Computed values

* Li on Hf's site in amorphous Hf41Si11N48, mean over sites: r2SCAN (remark: not checked against measurements; a learned potential made the glass; sites were chosen for an easy hop of the host's atom) binding energy of the solute–V_Hf pair at neighbouring sites (positive = bound) -0.69 eV, vacancy-mediated migration barrier into an adjacent Hf vacancy 0.21 eV, activation energy of the vacancy hop relative to that of Hf itself (difference in barriers minus vacancy binding) -1.11 eV